DFT results

Ru$_4$NiAl$_5$ (C2/m, monoclinic), -1.5% uniaxial strain along [010]
functional: r²SCAN+rVV10
density of states within about 0.2 eV of the Fermi energy: 0.438 states/eV per atom
energy relative to the unstrained structure: 2.964 meV/atom
uniaxial tensile stress (negative in compression): -4.904 GPa

Nb$_2$CoSi$_3$ (Cmmm, orthorhombic)
functional: r2SCAN meta-GGA
density of states within about 0.2 eV of the Fermi energy: 0.549 states/eV per atom

HfTiSe$_2$Te$_2$ (C2/m, monoclinic)
functional: r²SCAN+rVV10
density of states within about 0.2 eV of the Fermi energy: 0.233 states/eV per atom

NiAg$_5$In$_4$ (C2/m, monoclinic), +2.4% biaxial strain in the (001) plane
functional: r²SCAN+SOC
density of states within about 0.2 eV of the Fermi energy: 0.424 states/eV per atom

Mn2IrCo2PdGa2 (P-4m2), -1.2% biaxial strain in the (001) plane
functional: DFT (PBEsol)
density of states within about 0.2 eV of the Fermi energy: 0.387 states/eV per atom
near-E$_F$ spin polarization: 58.10 %
highest spin magnetic moment among all atomic sites: 3.206 μ_B
energy relative to the unstrained structure: 2.162 meV/atom
average in-plane stress (tensile positive): -2.043 GPa

LuHgSn$_2$ (P4/nmm, tetragonal)
functional: HISS+SOC
density of states within about 0.2 eV of the Fermi energy: 0.370 states/eV per atom

WCo$_4$Al (F-43m, cubic)
functional: r2SCAN meta-GGA
density of states within about 0.2 eV of the Fermi energy: 1.166 states/eV per atom
near-E$_F$ spin polarization: -16.47 %

As (Pm-3m, cubic)
functional: r2SCAN meta-GGA
density of states within about 0.2 eV of the Fermi energy: 0.389 states/eV per atom
⟨v$_F$⟩: 17.10 10⁵ m/s

Ti2BiAs (R-3m), on the lattice of Zr2BiAs
functional: DFT (PBEsol)
density of states within about 0.2 eV of the Fermi energy: 0.801 states/eV per atom
⟨v$_F$⟩: 2.278 10⁵ m/s
VRH shear modulus G: 26.46 GPa
E$_{Hill}$: 66.95 GPa
elastic constant C$_{11}$: 82.75 GPa
elastic constant C$_{12}$: 38.99 GPa

W2RuPd2Si4 (P3m1), on the lattice of W2RuNi2Si4
functional: DFT-LDA
density of states within about 0.2 eV of the Fermi energy: 0.408 states/eV per atom

CdAuSb (P6$_3$mc, hexagonal), on the lattice of MgAuSb
functional: HSE03
density of states within about 0.2 eV of the Fermi energy: 0.278 states/eV per atom

CdIr2Ga2 (P4/mbm), on the lattice of MgIr2Ga2
functional: r2SCAN meta-GGA
density of states within about 0.2 eV of the Fermi energy: 0.239 states/eV per atom

Ag4Pb (C2/m)
functional: optB86b-vdW
remark: doubtful: the cells may differ in a second way, such as a distortion that only some of them made, so their differences needn't come from the stated change
density of states within about 0.2 eV of the Fermi energy: 0.261 states/eV per atom

InSnBi (Cm)
functional: OFR2
density of states within about 0.2 eV of the Fermi energy: 0.504 states/eV per atom
⟨v$_F$⟩: 8.108 10⁵ m/s

Co$_4$NiPt$_4$Cu (Cm, monoclinic)
functional: MVS
density of states within about 0.2 eV of the Fermi energy: 0.837 states/eV per atom
near-E$_F$ spin polarization: -67.11 %
highest spin magnetic moment among all atomic sites: 2.109 μ_B

Cd2Si (Fm-3m)
functional: r2SCAN meta-GGA
density of states within about 0.2 eV of the Fermi energy: 0.194 states/eV per atom
⟨v$_F$⟩: 9.108 10⁵ m/s

CaAg2AlSe4 (I222)
functional: DFT (PBEsol)
density of states within about 0.2 eV of the Fermi energy: 0.309 states/eV per atom

Nb$_3$Fe$_2$Cu (P4/mmm, tetragonal), on the lattice of Hf3Fe2Cu
functional: MS-PBEl
density of states within about 0.2 eV of the Fermi energy: 1.025 states/eV per atom
near-E$_F$ spin polarization: 33.62 %
highest spin magnetic moment among all atomic sites: 1.653 μ_B

Ru$_3$Co$_2$Al$_5$ (P2/m, monoclinic)
functional: r2SCAN meta-GGA
density of states within about 0.2 eV of the Fermi energy: 0.613 states/eV per atom

Cd$_2$AuZn$_3$ (R-3m, rhombohedral), +2% biaxial strain in the (0001) plane
functional: DFT (PBEsol)
density of states within about 0.2 eV of the Fermi energy: 0.234 states/eV per atom
average in-plane stress (tensile positive): 2.390 GPa

KPtH3 (P63/mmc), on the lattice of KPdH3
functional: MGGAC
remark: doubtful
density of states within about 0.2 eV of the Fermi energy: 0.085 states/eV per atom

Hf2VS2Se4 (P-3m1), +1.6% uniaxial strain along [0001], other dimensions held
functional: DFT-LDA
density of states within about 0.2 eV of the Fermi energy: 0.250 states/eV per atom
near-E$_F$ spin polarization: 67.78 %
highest spin magnetic moment among all atomic sites: 1.118 μ_B

ZrIr$_6$Al (P4/mmm, tetragonal), -2% uniaxial strain along [001]
functional: MGGAC
density of states within about 0.2 eV of the Fermi energy: 0.719 states/eV per atom

Pd$_4$PtSe (C2/m, monoclinic)
functional: AM05
density of states within about 0.2 eV of the Fermi energy: 0.746 states/eV per atom